RbBeRhSe3 [Cmcm]
functional: r2SCAN
electrons per atom (filled shells, Rb 4p): 6.0
band centre from the valence band top (filled shells, Rb 4p): -11.17 eV
electrons per atom (filled shells, Rh 4d): 8.0
band centre from the valence band top (filled shells, Rh 4d): -2.00 eV
electrons per atom (filled shells, Se 4p): 4.5
band centre from the valence band top (filled shells, Se 4p): -2.66 eV

ZrCu6Ga6 [Immm]
functional: r2SCAN
electrons per atom (filled shells, Zr 4d): 3.3
band centre from the Fermi level (filled shells, Zr 4d): -2.23 eV
electrons per atom (filled shells, Cu 3d): 9.7
band centre from the Fermi level (filled shells, Cu 3d): -3.69 eV
electrons per atom (filled shells, Ga 4s): 1.2
band centre from the Fermi level (filled shells, Ga 4s): -6.85 eV

TaVNiPt [Pmmm]
functional: r2SCAN
electrons per atom (filled shells, Pt 5d): 8.8
band centre from the Fermi level (filled shells, Pt 5d): -4.58 eV

C15H18N2O3 [P21]
functional: r²SCAN+rVV10
electrons per atom (filled shells, N 2p): 3.6
band centre from the valence band top (filled shells, N 2p): -6.14 eV

NaUO2F2 [P21/c]
functional: r²SCAN+U
electrons per atom (filled shells, U 6d): 1.5
band centre from the valence band top (filled shells, U 6d): -3.98 eV
electrons per atom (filled shells, U 5f): 2.5
band centre from the valence band top (filled shells, U 5f): -1.57 eV
electrons per atom (filled shells, O 2p): 4.6
band centre from the valence band top (filled shells, O 2p): -2.57 eV

ZrNi15Sb4 [P4/mmm]
functional: r2SCAN
electrons per atom (filled shells, Sb 5p): 3.6
band centre from the Fermi level (filled shells, Sb 5p): -5.48 eV

Rb4V6O12(TeO6)(TeO3)2 [R-3c]
functional: r2SCAN
electrons per atom (filled shells, Rb 4p): 6.0
band centre from the valence band top (filled shells, Rb 4p): -8.17 eV
electrons per atom (filled shells, V 3d): 3.0
band centre from the valence band top (filled shells, V 3d): -2.90 eV
electrons per atom (filled shells, Te 5s): 1.2
band centre from the valence band top (filled shells, Te 5s): -8.33 eV

UOSe [P4/nmm]
functional: r2SCAN
electrons per atom (filled shells, Se 4p): 4.4
band centre from the Fermi level (filled shells, Se 4p): -2.27 eV